Simulation summary

- Co₄Ni₂Pd₃ (Immm), keeping the Ir₄Ni₂Pd₃ lattice: PBEsol+DMFT max. long-lived d moment (PM state) 1.836 Bohr magnetons, max. instantaneous d moment 1.961 Bohr magnetons
- BaSn5 (P6/mmm): HSE (remark: doubtful) average DOS within approximately ±0.2 eV of the Fermi level 0.355 states/eV per atom
- WTi3Se8 (P-6m2): r2SCAN+D3(BJ) volume 21.7 A^3/atom
- CaLaPt₂Ni₆B₂ (P6/mmm), biaxially strained by -1% in the (0001) plane: PET-OMat-S (machine-learned potential) volume 13.5 A^3/atom